Formula	System	Functional	Remark	Initial-state Ga 1s core-level shift (CLS) from the mean Ga binding energy in the defect-free film [eV]	Initial-state Ga 1s core-level shift (CLS) from the same atom's binding energy in the pristine structure [eV]
indium gallium oxide (amorphous, 1 In per 5 Ga)	Ga atom (bonded to 4 O; 3.68 Å from the defect) at an O vacancy holding two H (charge 0; as two H on metals; the missing O was bonded to 3 Ga; nearest metals Ga at 1.9 Å, Ga at 1.9 Å, Ga at 2.1 Å, Ga at 3.1 Å and Ga at 3.6 Å)	DFT-r2SCAN	not checked against measurements; a learned potential made the glass; with the core hole its sign may differ	-0.26	-0.01
indium gallium oxide (amorphous, 1 In per 2 Ga)	Ga atom (bonded to 4 O; 3.93 Å from the defect) at an O vacancy holding one H (charge -1; as H on metal; the missing O was bonded to 2 In and 2 Ga; nearest metals In at 1.8 Å, Ga at 2.0 Å, In at 2.1 Å, Ga at 2.5 Å and Ga at 3.7 Å)	DFT-r2SCAN	not checked against measurements; a learned potential made the glass; metals trap two of the electrons, and in HSE06 such forms are almost never as stable as charge +1; without the cell's charged background, about 0.2 eV higher per unit of positive charge; with the core hole its sign may differ	-0.07	0.11